Simulation summary

bare Cu(100), ordered monolayer of the amine C4H11N (R-NH2 → RNH2*, R = butyl), 5.26 molecules per nm², 2 per cell
functional: BEEF-vdW on rev-vdW-DF2 geometries
remark: this kind of calculation missed its lab check; such changes were mostly too negative
work function change upon coating: -2.83 eV

bare α-Al2O3(0001), ordered monolayer of the carboxylic acid C7H6O2 (R-COOH → RCOO* + H*, R = phenyl, H* on a surface anion), 5.11 molecules per nm², 2 per cell
functional: optB88-vdW on rev-vdW-DF2 geometries
remark: this kind of calculation missed its lab check; such changes were mostly too negative
coating-induced vacuum level shift without band bending: -1.73 eV

bare monoclinic HfO2(001), ordered monolayer of the thiol C8H18S (R-SH → RS* + H*, R = octyl, H* on a surface anion), 3.79 molecules per nm², 1 per cell
functional: optB88-vdW on rev-vdW-DF2 geometries
remark: this kind of calculation missed its lab check; such changes were mostly too negative
coating-induced vacuum level shift without band bending: -1.23 eV